At the r²SCAN molecular dynamics level, one impact of a neutral 25 eV He atom on structurally rearranged amorphous Si$_{3}$N$_{4}$ surface bearing NH$_{2}$ and NH groups (incident along the normal, aimed at a point 0.1 Å from the highest Si atom, on a line that passes 0.60 Å from H 0.7 Å above the top and 0.66 Å from N at the top, slab at 0 K) (remark: one trajectory, not a mean; a learned potential made the glass) shows a max. He depth relative to the highest host atom (positive below, negative above) of 0.16 Å, a smallest projectile–H internuclear distance during the collision of 0.83 Å, a smallest projectile–N internuclear distance during the collision of 1.13 Å, a smallest projectile–Si internuclear distance during the collision of 1.91 Å, a max. recoil KE of any Si slab atom of 0.67 eV and a max. recoil KE of any N slab atom of 4.78 eV.